DFT results

Calculations on ordered Ta$_{0.5}$Nb$_{0.5}$P [Imm2] (biaxially strained by +2% in the (001) plane, cell otherwise fixed) with PBE yield a mean nearest-neighbour distance of 2.565 Å, a shortest Ta–neighbor distance in the first coordination shell of 2.565 Å and a longest Ta bond length in the first coordination shell of 2.585 Å.

Calculations on the calcium bromide CaBr$_2$ [Pnnm] (at the lattice parameters of CaCl$_2$) with PBEsol yield a mean nearest-neighbour distance of 2.771 Å and an average Br-site bond length (3 nearest neighbors) of 2.776 Å.

With PBEsol, we obtain for Pb2ZrHfO6 [Pmm2] (on the lattice of Pb2ZrTiO6) a mean nearest-neighbour distance of 2.101 Å and an average Hf-site bond length (5 nearest neighbors) of 2.011 Å.

With r²SCAN, we obtain for the lead zirconium oxide PbZrO$_3$ [I4/m] (at the lattice parameters of PbTiO$_3$) a mean nearest-neighbour distance of 2.022 Å and an average Zr-site bond length (4 nearest neighbors) of 1.986 Å.